Simulation summary

Rh₃CaB₂ in P6/mmm, r2SCAN structure / hybrid DFT (HSE06) / specific Sharvin conductance, (0001) plane 0.370 ×10¹⁵ S/m² / specific Sharvin conductance, (10-10) plane 0.256 ×10¹⁵ S/m² / specific Sharvin conductance, (11-20) plane 0.266 ×10¹⁵ S/m² / specific Sharvin conductance, (10-11) plane 0.346 ×10¹⁵ S/m²
amorphous Si2N2O with 1.7 NH2, 3.4 OH and 3.4 NH per nm², etch step (*NH)2(*O)Si(OH) + HCl(g) → (*NH)(*O)SiCl(OH) + *NH2 (HCl breaking the Si-N back bond), at the Si that starts bonded to O at 1.62, O at 1.66, N at 1.70 and N at 1.73 Å, whose 1.73 Å bond breaks, 1.18 nm² cell / transition-state theory on RPBE//r2SCAN+rVV10 (remark: r2SCAN+rVV10 missed its lab check on barriers; a higher saddle may lie on the way; its edge-sharing tetrahedra may be unusually reactive; one patch of a glass that a learned potential made; one site of one small amorphous model; the saddle covers only a later part of the step; the surface is metastable, as it has a lower form) / log10 of the elementary-step rate per free surface site in s⁻¹ from the gas at p = 1 Torr and T = 250 °C -4.4 / log10 of the elementary-step rate per free surface site in s⁻¹ from the gas at p = 1 Torr and T = 600 °C -1.7
stack of α-In2Se3 (fourfold side down), α-In2Se3 (fourfold side down) and α-In2Se3 (fourfold side up) (bottom to top) in AbBcA BaAcB AcBbA stacking, sites lettered from the bottom, anions in capitals / rev-vdW-DF2 with spin-orbit coupling (remark: not checked against measurements; rough, as the gap is nearly or fully closed) / change in average atomic-site electrostatic potential from layer 1 to layer 2 (numbered from the bottom up) -751.4 mV / change in average atomic-site electrostatic potential from layer 2 to layer 3 (numbered from the bottom up) 82.4 mV
N(CH₃)₂ adlayer on the W(110) surface, 1.14 nm² cell / optB88-vdW//rev-vdW-DF2 (remark: lies above a mixture of thinner and denser layers in rev-vdW-DF2) / mean energy of formation per adspecies at a surface density of 4.4 nm⁻², relative to CH₄(g), NH₃(g) and H₂(g) 0.70 eV
aqueous cleavage of the Ge-Si bond of Ge(OSiH3)2(SiH3)-SiH3 (a cluster model of SiGe under its native oxide) by HF, 3 further explicit waters, etchant at 1 mol/L, an alternative to the lowest path found, direct path with no adduct / PBE0-D3(BJ)/SMD//B3LYP-D4 (remark: this method missed its lab check; ωB97M-V's barriers for Ge and SiGe are far above those from measured etch rates) / Δ‡G at 25 °C (greatest increase from the reactants or any preceding local minimum) 154.3 kJ mol⁻¹
ZnGaInO₄ in P2/m, native Ga interstitial, Ga and Zn ordered in rows, charge +2, spin 1/2, about Cs symmetry, nucleus: Zn with 5 O at 1.93 to 2.14 Å, 4.81 Å from the atom with the most spin, mean of 2 alike / DD-PBE0 on HSE06 geometries (remark: this charge is never the stable one; the sign means little, as η is near 1) / zinc-67 nuclear quadrupole coupling constant (NQCC) 17.8 MHz
polar orthorhombic (Pca21) HfO2 with Y on 6.25% of the cation sites, Si on 3.12% of the cation sites and compensating vacancies on 1.56% of the O sites, stress-free, one quasi-random Hf29Y2SiO63 cell / DFT (r2SCAN) (remark: not checked against measurements) / a-axis lattice constant 5.256 Å / lattice parameter b 5.049 Å / c lattice parameter 5.081 Å
4H-SiC in P6₃mc, Ca replacing C, on the 2b site with 4 Si neighbours at a mean 1.88 Å / G₀W₀@r2SCAN + r2SCAN relaxation energies (remark: a charge may not be stable; the host's gap may be too narrow; not converged with the cell's size; not checked against measurements) / (2−/−) defect level above the top of the valence band 3.23 eV
monoclinic HfO2 in P21/c, interstitial W, charge -3, spin 1/2, about C1 symmetry, nucleus: O with 4 Hf at 2.11 to 2.26 Å, 3.64 Å from the atom with the most spin / DD-PBE0 on HSE06 geometries (remark: this charge is never the stable one) / a_iso(¹⁷O) -10.2 MHz / axial component of the ¹⁷O hyperfine tensor, (A∥ − A_iso)/2 -2.78 MHz / nuclear quadrupole coupling constant of ¹⁷O -1.03 MHz / spin-up minus spin-down electron count in the atom's Voronoi cell 0.046 electrons
oxidation of a model Si(100) site by H₂O₂ in water (Si-Si bond of SiHF-Si, edge of a Si10 cage with H caps), 3 further explicit waters, etchant at 1 mol/L, multistep oxidation / ωB97M-V/SMD//B3LYP-D4 (remark: this method missed its lab check) / E_elec(RC) rel. to isolated reactants -34.3 kJ mol⁻¹ / electronic energy change from the isolated reactants to the first TS (silicon–oxygen bond formation and hydrogen transfer) -10.7 kJ mol⁻¹ / electronic energy ΔE of the addition intermediate referenced to the free reactants -11.6 kJ mol⁻¹ / electronic energy of the second transition state relative to the separated reactants (Si-O forms, Si-Si breaks, O-O breaks and 2 H transfers) 30.5 kJ/mol / Eel(product complex) − Eel(separated reactants) -533.4 kJ mol⁻¹
a shorted capacitor of polar (Pca21) Hf0.5Zr0.5O2 (001) between W(110) electrodes, 8 cation planes thick, ordered alloy, bcc W strained to fit the film, abrupt single-domain model, polarization counted from cubic fluorite, with 1/2 O added and 1/2 H added for each outermost cation at its top interface / r2SCAN+rVV10 (remark: not checked against measurements) / difference in average electron barrier height of the two interfaces (polarization up minus down) -0.20 eV / energy difference between polarization states (up minus down) 0.06 J/m² / V_top for equally stable P↑ and P↓ states (first order) -0.05 V
originally bare AlN(10-10) in which 2.2 N per nm² were replaced by 3 Cl apiece, removal of one surface atom as AlCl3(g), 0.93 nm² cell / HSE06//r2SCAN+rVV10 (remark: not checked against measurements; an upper bound) / removal energy of the most easily removed site found, with surface species providing any ligands 4.91 eV
BAs in F-43m, slip by 1/6[11-2] on the (111) plane, in the glide set, under 3% tensile strain along the plane's normal, counting the work against that constant stress / LDA on r2SCAN geometries (remark: not checked against measurements) / unstable stacking-fault energy, relaxed only along the normal 2265 mJ/m² / generalised stacking fault energy at complete slip, with relaxation restricted to the normal direction -8.1 mJ/m²
the gas-phase dissociation TiCpCl⁺ → TiCl + Cp⁺ / ωB97M-V//ωB97X-D3(BJ) (remark: not checked against measurements; unsure, as CCSD(T) disagrees) / fragmentation energy at 0 K 6.11 eV
(101) surface of α-cristobalite SiO₂ with a single-silanol density of 4.9 nm⁻², Zr atom (in Cl3H2HfO3Zr; bonded to 3 O, and to 2 O of the surface) of the adsorbed product of the step Zr-O-H* + HfCl4 → Zr-O-HfCl3* + HCl (earlier: ZrCl4 binds at O-H and loses Cl as HCl, then H2O replaces the grafted group's Cl with OH, releasing HCl (three times)), coverage 0.61 per nm² / HSE06 ΔSCF on r2SCAN+rVV10 geometries (remark: its lab check passed, but had no case like this; its calibration, in a metal, may not carry over; the product may have lower forms; less sure for a transition metal in a compound) / Zr 3d5/2 BE (vs. E_vac of the adsorbate-free surface, one-point calibration to experiment) 188.55 eV
Mo(110) surface with a 1/2 ML (2×1) oxygen overlayer in threefold sites, O atom (bonded to C, and to 2 Mo of the surface) of intact adsorbed butanal, coverage 0.89 per nm² / PBEsol ΔSCF on r2SCAN+rVV10 geometries (remark: its lab check passed, but had no case like this) / BE(O 1s) relative to the Fermi edge with single-line experimental calibration 531.38 eV
reaction HCOOH* + Cl* → HCOO* + HCl* on the Rh(211) surface / optB88-vdW//rev-vdW-DF2 (remark: the same calculation in rev-vdW-DF2 missed its lab check; freeing the products takes more than this barrier; a reactant or product has no intact minimum) / transition-state energy relative to the separately adsorbed reactants 0.85 eV
Al impurity in the Σ5 (001) twist GB of fcc Ir, one solute atom per 0.74 nm² / DFT (PBEsol) (remark: only its sign in r2SCAN was checked against measurements) / Rice-Wang change in work of separation per solute atom, solute left in its as-cleaved position (negative if embrittling) -0.16 eV
HCHO* → CH₂* + O* on the Si-terminated NbSi₂(10-12) surface / rev-vdW-DF2 (remark: the surface itself rearranges) / stretched C-O bond length in the TS geometry (bond breaking) 1.77 Å / ν‡ (magnitude of the imaginary frequency, fixed slab) 499 cm^-1 / q_Bader(ads) at the TS -1.44 e / change in forward activation energy on including zero-point energy -0.11 eV
hydrogenated amorphous SiC with 42 atomic percent hydrogen (simulated as Si₄₀C₄₄H₆₀), one Ne atom, at one cell's bottleneck, in a ring of 9 Si and 9 C atoms, centred 1.67 Å from the nearest atom of the undisturbed glass, closest contact Ne to H 2.05 Å / r2SCAN+rVV10 (remark: the glass is a bond-switching model) / distance covered in the barrier-crossing hop 4.6 Å / largest net atomic displacement in the glass network on barrier crossing 1.7 Å / hopping barrier for that one jump from its shallower minimum, using coarser settings 0.75 eV / hopping barrier for that one jump from its deeper minimum, using coarser settings 0.96 eV
zinc-blende Si₀.₅Ge₀.₅ in F-43m, germanium–silicon divacancy, an ordered alloy, charge +1, spin 1/2, about Cs symmetry, nucleus: Si with 4 Ge at 2.39 to 2.42 Å, 3.94 Å from the atom with the most spin, mean of 2 alike / r2SCAN on HSE06 geometries (remark: the isotropic part lacks core polarization) / ²⁹Si a_iso -23.0 MHz / ²⁹Si dipolar hyperfine coupling T (A∥ = a_iso + 2T) -3.00 MHz
tetragonal ZrO₂, Mo replacing Zr / r2SCAN with HSE06 band edges (remark: less sure for a partly filled d or f shell; the host's gap may be too narrow) / (+/2+) defect level above the top of the valence band 2.88 eV / (+/2+) defect level below the bottom of the conduction band 2.82 eV / (0/+) defect level above the top of the valence band 3.15 eV / (0/+) defect level below the bottom of the conduction band 2.56 eV
an O vacancy near the interface of HfO2 on Si(001), 5.3 Å into the amorphous HfO2 from interface 1, the upper (001) face of Si against HfO2, at a site bonded to 3 Hf / hybrid DFT (HSE06) (remark: one site in one model; one charge is only metastable; the glass itself may hold the carrier; the defect moves or rebonds away from this site; not converged with the cell's size; a lower structure may be missing; this method missed its lab check; includes rebonding) / mass-weighted distortion ΔQ (+2/0) 14.3 amu^½ Å
TiAl₃ in I4/mmm, W replacing Al, the 2b Al site, D022 structure / DFT (r2SCAN) / ΔV_rel, 256-site supercell -0.4 Å3 / minimum interatomic distance between the defect atom and Ti 2.73 Å / Bader net charge of the tungsten atom forming the defect -1.74 e
wurtzite GaN with 4.17% Zn on the cation sublattice and 4.17% O on the anion sublattice, stress-free, one quasi-random Ga46Zn2N46O2 cell / r2SCAN+rVV10 / volumetric mass density 6.127 g/cc / effective polar-mode frequency perpendicular to the c-axis 545 cm^-1 / effective IR-active phonon frequency for E ∥ c 523 cm^-1
zinc-blende GaAs in F-43m, B on As's site, in its lowest form at each charge / hybrid DFT (HSE06) / lowest principal value of the force dipole tensor at defect charge q = 0 (positive when it dilates the crystal) -16.0 eV / median of the three elastic dipole tensor eigenvalues for the defect with charge 0 (positive when the crystal tends to expand) -4.3 eV / largest eigenvalue of the defect force-dipole tensor at charge 0 (positive when the defect expands the lattice) -4.3 eV
gas-phase reaction TaF4(NMe2) → TaF3(NMe2) + F / a collision-limit estimate on CCSD(T)//PBE0-D3(BJ) (remark: not checked against measurements) / upper-limit estimate of log10(k∞ / s⁻¹) at T = 200 °C -48.3 / upper-limit estimate of log10(k∞ / s⁻¹) at T = 300 °C -36.8 / upper-limit estimate of log10(k∞ / s⁻¹) at T = 400 °C -28.8
bare Ru(0001) slab, reaction HfCp2Cl2 → C10H9Cl2Hf* + H* (by C-H scission; HfCp2Cl2 = dichlorobis(cyclopentadienyl)hafnium) at a full inhibitor layer of acetylacetone (enol) (bound by Hacac → C5H7O2* + ½ H2; 2.5 per nm²), 1.57 nm² cell, gas at 10 Pa / transition-state theory on r2SCAN+rVV10 (remark: not checked against measurements; an unconfirmed saddle; the inhibitors move aside, over an unknown barrier; with estimated vibrations) / log10 of the prefactor of the reaction from the adsorbed state in s⁻¹ at 250 °C 12.2 / log k (base 10, k in s⁻¹) for the surface reaction from the adsorbed state at 250 °C -2.4
gas-phase reaction Ru(vtms)(CO)4 → Ru(CO)4 + SiMe3(vinyl), vtms: vinyltrimethylsilane / a collision-limit estimate on r2SCAN-D4//PBE0-D3(BJ) (remark: not checked against measurements) / upper-limit estimate of log10(k∞ / s⁻¹) at T = 200 °C 5.6 / upper-limit estimate of log10(k∞ / s⁻¹) at T = 300 °C 8.2 / upper-limit estimate of log10(k∞ / s⁻¹) at T = 400 °C 10.0
amorphous oxide of In and Ga in the atomic ratio 3:1, O atom (bonded to 3 In and 1 Ga; 2.88 Å from the defect) at an O vacancy holding two H (charge 0; as two H on metals; the missing O was bonded to 2 In and 2 Ga; nearest metals Ga at 2.1 Å, In at 2.1 Å, Ga at 2.2 Å, In at 2.5 Å and Ga at 3.3 Å) / DFT (r2SCAN) (remark: not checked against measurements; a learned potential made the glass; with the core hole its sign may differ) / initial-state oxygen 1s core-electron binding energy minus its mean value in the film without defects -0.32 eV / O 1s BE shift (initial state only, same atom, defective minus pristine) 0.02 eV
fluorinated α-Al2O3(0001), with 15.3 bridging F per nm², etch step *AlF3 + HCl(g) → *AlF3-Cl + H (on 1 O) (HCl splitting its H-Cl bond), 1.37 nm² cell / rev-vdW-DF2//r2SCAN+rVV10 (remark: not checked against measurements; a surface atom is also pulled from its site; the reacting atom has left the lattice) / product energy with respect to the separated reactants 0.46 eV
reactant complex of the gas-phase reaction Hf(CH3O)3Cp + SiF(OH)(OSiH3)2 → Hf(OSiF(OSiH3)2)(CH3O)3 + CpH, singlet; second reactant: a molecular model of a silanol beside a fluoride; surface modeled: silica / ωB97X-D3(BJ) / scissile Hf–C bond distance 2.48 Å / bond order (Mayer) of the Hf–C bond broken on going from reactants to products 1.78 / scissile H–O bond distance 0.99 Å / bond order (Mayer) of the H–O bond broken on going from reactants to products 0.86 / r_Hf–O (bond formed during the reaction) 3.55 Å / MBO(Hf–O) for the bond formed during the reaction 0.06